Crystal, System, Functional, Remark, Molecular adsorption energy (negative if bound) [eV]
"W (110), bare", "tricarbonyl(1,3-cyclohexadiene)ruthenium adsorbed, supercell area of 1.13 nm²", r²SCAN+rVV10, -, -5.76
methyl-functionalized amorphous SiO2 (model of SiOCH) with 2.8 Si-CH3/nm² and 1.4 OH/nm², "tricarbonyl(1,3-cyclohexadiene)ruthenium adsorbed on a full inhibitor layer of butylphosphonic acid (bound by BuPO3H2 + OH* → PC4H10O3* + H2O; 0.7 per nm²), supercell area of 1.45 nm²", HSE06-D3(BJ)//r²SCAN+rVV10, not checked against measurements; one patch of a glass that a learned potential made; the slab may have a lower form, -0.75
bare Cu(111), "H2O adsorbed on a full inhibitor layer of iodoethane (bound by EtI → C2H5* + I*; 2.7 per nm²), 1.48 nm² cell", optB88-vdW//r²SCAN+rVV10, r2SCAN+rVV10 missed its lab check on layers' densities and losses, -0.05
"Ru (0001), bare", "H2O adsorbed on a full inhibitor layer of 3-hexyne (bound by hexyne → C6H9* + ½ H2; 3.2 per nm²), supercell area of 1.57 nm²", RPBE//r²SCAN+rVV10, r2SCAN+rVV10 missed its lab check on layers' densities and losses, 0.42
amorphous Si3N4 with surface densities of 4.3 NH2 and 4.3 NH per nm², "trichloro(cyclopentadienyl)hafnium adsorbed, supercell area of 1.16 nm²", rev-vdW-DF2//r²SCAN+rVV10, not checked against measurements; one patch of a glass that a learned potential made; the slab has a lower form, -1.28
a-TiO2 (4.1 OH/nm²), "MoCl5 adsorbed on a full inhibitor layer of butanethiol (bound by BuSH + OH* → C4H9S* + H2O; 2.7 per nm²), supercell area of 1.46 nm²", HSE06-D3(BJ)//r²SCAN+rVV10, not checked against measurements; one patch of a glass that a learned potential made, -1.83
"TiN(111), with a full layer of F in the places of the next N", "Mo(CO)6 adsorbed, 0.93 nm² cell", optB88-vdW//r²SCAN+rVV10, not checked against measurements, -0.50
a-Al2O3 (7.2 OH/nm²), "MoCl5 adsorbed on a full inhibitor layer of 1,2,4-triazole (bound by triazole + OH* → C2H2N3* + H2O; 2.7 per nm²), supercell area of 1.11 nm²", HSE06-D3(BJ)//r²SCAN+rVV10, not checked against measurements; one patch of a glass that a learned potential made; the slab has a lower form, -1.76
a-HfO2 (6.7 OH/nm²), "BCl3 adsorbed, supercell area of 1.19 nm²", r²SCAN+rVV10, not checked against measurements; includes a surface proton's move; one patch of a glass that a learned potential made, -2.25